Simulation summary

Na$_{4}$AgCl$_{5}$ (Immm, No. 71), (100)-oriented surface, 8.0 Å thin film
functional: DFT-PBE
electron affinity (EA): 3.12 eV

Sn$_{2}$ZnO$_{3}$, isolated sheet
functional: DFT-HSE06
electron affinity (EA): 2.54 eV

rock-salt BaSe (Fm-3m), (001) surface, 9.8 Å film
functional: HSE06@PBE
electron affinity (EA): 2.05 eV
experiment: BaSe (cubic, Fm-3m): electron affinity 0.95 eV (298 K)

Ga$_{2}$AlAs$_{3}$ (P3m1, No. 156), (11$\bar{2}$0)-oriented surface, 10.0 Å thin film
functional: DFT-r2SCAN
electron affinity (EA): 4.23 eV